Calculated properties

At the GGA-PBEsol level, intermetallic La4Ag3Zn (space group P4/mmm, no. 123) (pressure: 2 GPa) shows a calculated band gap of 0.00 eV.

According to HSE, intermetallic LaYGaSn (space group Amm2, no. 38) has a volume of 28.1 Å³/atom.

According to LDA, CoAgTe4 (space group P2/m) has a formation energy of -0.07 eV/atom.

At the r²SCAN level, B7N5P2 (space group I-4m2, no. 119) (pressure: 5 GPa) shows a volume of 7.3 Å³/atom.